First-principles data

Crystal & Space group & System & Method & Remark & Result & measured \\
\hline
chalcopyrite AgInSe$_2$ & - & - & PBE+D4 & - & theoretical bandgap 0.0 eV & band gap 1.24 eV (chalcopyrite, 300 K) \\
1T-VCl$_2$ & - & - & PBE+D3(BJ) & not the ground state & bulk modulus 28 GPa & bulk modulus 22.5 GPa \\
Ni$_2$Si$_3$ & P-3m1 & - & DFT (PBE) & - & DOS near E$_F$ (about ±0.2 eV) 0.472 states/eV per atom & - \\
Nb3MoRu4 & Pmmm & at 5 GPa & LAK & - & DOS near E$_F$ (about ±0.2 eV) 1.014 states/eV per atom & - \\
ScB5N6 & P-6m2 & - & PBE+D3(BJ) & - & DOS near E$_F$ (about ±0.4 eV) 0.123 states/eV per atom & - \\
ordered Zr$_{0.5}$Ti$_{0.5}$TaSi$_2$ & Pmm2 & - & DFT-LDA & - & DOS near E$_F$ (about ±0.2 eV) 0.500 states/eV per atom & - \\
Zr$_3$N$_4$ & I-43d & - & MACE-MPA-0 (machine-learned potential) & - & formation energy -1.3 eV/atom & - \\
ordered HgS$_{0.5}$Se$_{0.5}$ & P-4m2 & +0.5% biaxial strain in the (001) plane & Stillinger-Weber (force field) & - & E(ε) − E(0) 0.298 meV atom⁻¹; average of the two in-plane principal stresses (tension taken as positive) 0.353 GPa & - \\
high-temperature clinoenstatite (MgSiO$_3$) & - & +1.5% biaxial strain in the (001) plane & HSE06@PBE & - & theoretical bandgap 6.3 eV & unstrained MgSiO3 (enstatite, Pbca): band gap 8.8 eV (300 K, normal-incidence specular reflectance) \\
MgSnS$_2$ & P4/nmm & at 6 GPa & rVV10 & doubtful: the gap is so narrow that the bands may be inverted & directionally averaged hole effective mass (harmonic mean) 0.694 m₀ & - \\
rhombohedral GeBiSbTe4 & R-3m & at 2 GPa & DFT-LDA & - & atomic volume 29 Å³/atom & - \\
ordered Hf$_{0.5}$Ti$_{0.5}$N & P4/mmm & +0.8% uniaxial strain along [110] & DFT (PBEsol) & - & theoretical bandgap 0.0 eV & - \\